HSE06 ΔSCF on r2SCAN+rVV10 geometries gives a surface Hf atom (bonded to 4 O, and to F of the adsorbate; 0.8 Å below the adsorbate-free surface's top heavy atom) beside reacted HF (split into F (on Hf) and H (on O)) on bare monoclinic HfO2(001) (coverage 0.95 per nm²) (remark: its lab check passed, but had no case like this; the surface is metastable, as it has a lower form; other products may be lower; less sure for a transition metal in a compound) an EB(Hf 4f7/2) − EB(substrate Hf 4f7/2) of 0.01 eV.